First-principles data

tetragonal TaWMo6 intermetallic (P4/mmm, no. 123); r²SCAN; volume per atom 15.9 Å³/atom
monoclinic magnesium scandium vanadium oxide MgSc2V2O8 (C2, no. 5); r²SCAN+U; compression modulus 116 GPa
monoclinic bismuth gallium vanadium sulfide BiGaV2S6 (P21/m, no. 11); r²SCAN+rVV10; volume per atom 20.5 Å³/atom
cubic La3CoBi intermetallic (Pm-3m, no. 221); r²SCAN+rVV10; interband contribution to ε_2 at 0.5 eV 72; interband contribution to ε_2 at 0.75 eV 42; interband contribution to ε_2 at 1 eV 32; interband contribution to ε_2 at 1.25 eV 21; interband contribution to ε_2 at 1.5 eV 17; interband contribution to ε_2 at 2 eV 13